First-principles data

1. bare monoclinic HfO2(001), surface Hf atom (bonded to 5 O, and to F of the adsorbate; 0.9 Å below the adsorbate-free surface's top heavy atom; one of 2 alike) beside reacted F2 (split into 2 × F (on Hf)), coverage 0.95 per nm²: PBEsol ΔSCF on r2SCAN+rVV10 geometries (remark: its lab check passed, but had no case like this; the surface is metastable, as it has a lower form; other products may be lower; less sure for a transition metal in a compound) EB(Hf 4f7/2) − EB(substrate Hf 4f7/2) 0.36 eV